DFT results

(110) AlNb3Zr2GeSi2 surface (P41) by r2SCAN meta-GGA (remark: on (110), next to Nb and Zr) → r2SCAN activation energy for dissociation of adsorbed CH4 0.38 eV, dissociative adsorption barrier of gas-phase CH4 (r2SCAN) 0.09 eV, r²SCAN transition state energy for dissociative chemisorption of CH4 0.09 eV